| formula | case | theory | remark | result |
|---|---|---|---|---|
| vitreous Ta₂O₅ | reaction Ta-O + H2 → Ta-H + H-O of one molecule with one Ta-O bond, at one 1.95 Å bond picked as typical, with the attacked Ta bonded to 6 O, and the leaving O to 2 Ta at an angle of 145° to the bond, with the molecule beside it, before it reacts | r2SCAN+rVV10 | a learned potential made the glass | partial charge of the attacked tantalum from Bader analysis 3.03 e; leaving O Bader charge -1.15 e; Bader charge of the molecule's attacking hydrogen -0.07 e; transferred-H Bader charge 0.07 e |
| vitreous Al₂SiO₅ | reaction Si-O + H2O → Si-OH + H-O of one molecule with one Si-O bond, at one 1.66 Å bond picked as typical, with the attacked Si bonded to 4 O, and the leaving O to 1 Si and 2 Al at angles of 106° and 116° to the bond | r2SCAN+rVV10 | a learned potential made the glass; other bonds change too; the highest of 2 saddles; rough, as the saddle's unstable mode wasn't resolved; the attacked bond doesn't fully break; a higher saddle may lie on the way | ZPE correction to the barrier measured from the separated reactants (free gas and empty glass) 0.07 eV |